Within r2SCAN meta-GGA, orthorhombic VNiAs (space group Pnma) is found to have a volume per atom of 13 A^3/atom.